{"formula": "Al2Ga6Te3Se3S2", "sg": "Pm, #6", "xc": "PBE+D3(BJ)", "harmonic average of the effective mass of holes over crystal directions [m_0]": 0.264}
{"formula": "ordered MgSe0.2Te0.8", "sg": "R3m, #160", "xc": "PBE+D3", "harmonic average of the effective mass of holes over crystal directions [m_0]": 0.504}
{"formula": "half-Heusler TiPtGe", "sg": "F-43m", "case": "+1.6% biaxial strain in the (001) plane, other dimensions held", "xc": "PBE", "harmonic average of the effective mass of holes over crystal directions [m_0]": 0.630, "elastic strain energy [meV atom⁻¹]": 9.119, "average in-plane stress (σxx + σyy)/2 (tensile > 0) [GPa]": 4.888}
{"formula": "MoSeTe", "sg": "P-6m2, #187", "case": "biaxially strained by +1.5% in the (0001) plane, cell otherwise fixed", "xc": "PBE+D3(BJ)", "harmonic average of the effective mass of holes over crystal directions [m_0]": 0.977, "elastic strain energy [meV atom⁻¹]": 5.357, "average in-plane stress (σxx + σyy)/2 (tensile > 0) [GPa]": 2.757}
{"formula": "SnSiGe2O8", "sg": "P-1", "xc": "MS2", "harmonic average of the effective mass of holes over crystal directions [m_0]": 1.370}
{"formula": "titanium dioxide", "sg": "P3121, #152", "case": "+0.5% strain applied along the [11-20] axis", "xc": "PBE+U", "remark": "doubtful", "harmonic average of the effective mass of holes over crystal directions [m_0]": 1.716, "measured": "unstrained TiO2 (anatase, I41/amd): hole mass = 0.8 m_e"}
{"formula": "ZnSnPbCl6", "sg": "P312", "case": "on the lattice of CdSnPbCl6", "xc": "PBE", "remark": "doubtful", "harmonic average of the effective mass of holes over crystal directions [m_0]": 0.734}
{"formula": "orthorhombic tridymite (silica)", "sg": "C2221, #20", "xc": "GLLB-SC", "remark": "doubtful", "harmonic average of the effective mass of holes over crystal directions [m_0]": 3.269}
{"formula": "ordered ZnS0.5Se0.5", "sg": "P3m1, #156", "xc": "PBEsol", "harmonic average of the effective mass of holes over crystal directions [m_0]": 0.365}
{"formula": "YLuO3", "sg": "P-3m1", "case": "on the lattice of LaLuO3", "xc": "mBJ", "harmonic average of the effective mass of holes over crystal directions [m_0]": 1.335}
{"formula": "ordered Ta0.5Nb0.5N", "sg": "C2, #5", "xc": "PBEsol", "remark": "doubtful", "harmonic average of the effective mass of holes over crystal directions [m_0]": 0.165}
{"formula": "ordered Ge1.5Sn1.5N4", "sg": "P-6, #174", "xc": "rSCAN", "remark": "doubtful", "harmonic average of the effective mass of holes over crystal directions [m_0]": 1.961}
{"formula": "ordered InP0.75As0.25", "sg": "Pmm2, #25", "xc": "r2SCAN", "harmonic average of the effective mass of holes over crystal directions [m_0]": 0.133}
{"formula": "barium indium niobate", "sg": "Amm2, #38", "xc": "PBE", "remark": "doubtful", "harmonic average of the effective mass of holes over crystal directions [m_0]": 0.671}
{"formula": "spinel Sn3N4", "sg": "Fd-3m", "case": "at 12 GPa", "xc": "LDA", "remark": "doubtful", "harmonic average of the effective mass of holes over crystal directions [m_0]": 0.806}
{"formula": "rock-salt potassium bromide", "case": "at 2 gigapascals", "xc": "LDA", "harmonic average of the effective mass of holes over crystal directions [m_0]": 0.965}
{"formula": "rock-salt MgSe", "sg": "Fm-3m", "xc": "PBEsol", "harmonic average of the effective mass of holes over crystal directions [m_0]": 0.344}
{"formula": "W2Mo2SSe7", "sg": "P3m1, #156", "case": "biaxially strained by -2.4% in the (0001) plane, cell otherwise fixed", "xc": "GFN1-xTB (tight binding)", "harmonic average of the effective mass of holes over crystal directions [m_0]": 1.210, "elastic strain energy [meV atom⁻¹]": 13.12, "average in-plane stress (σxx + σyy)/2 (tensile > 0) [GPa]": -4.826}
{"formula": "ordered Mg0.5Zn0.5O", "sg": "Pmc21, #26", "case": "+0.8% strain applied along the [100] axis", "xc": "r2SCAN", "remark": "doubtful", "harmonic average of the effective mass of holes over crystal directions [m_0]": 1.158}
{"formula": "tetragonal hafnium oxide", "case": "biaxially strained by +4.5% in the (001) plane, cell otherwise fixed", "xc": "r2SCAN", "remark": "doubtful", "harmonic average of the effective mass of holes over crystal directions [m_0]": 1.372}
{"formula": "MoSSe", "case": "2D slab, uniaxial ΔL/L0 = +1.6% along the in-plane direction orthogonal to a shortest lattice vector", "xc": "LDA", "remark": "doubtful", "harmonic average of the effective mass of holes over crystal directions [m_0]": 0.646}
{"formula": "WMoSe4", "sg": "P-6m2", "xc": "PBE", "harmonic average of the effective mass of holes over crystal directions [m_0]": 0.879}
{"formula": "3C-silicon carbide", "xc": "rev-vdW-DF2", "harmonic average of the effective mass of holes over crystal directions [m_0]": 0.498, "measured": "hole mass = 0.45 m_e (3C)"}
{"formula": "GaAl6N7", "sg": "R3m", "case": "+3% biaxial strain in the (0001) plane", "xc": "PBEsol", "harmonic average of the effective mass of holes over crystal directions [m_0]": 0.702, "elastic strain energy [meV atom⁻¹]": 26.90, "average in-plane stress (σxx + σyy)/2 (tensile > 0) [GPa]": 13.00}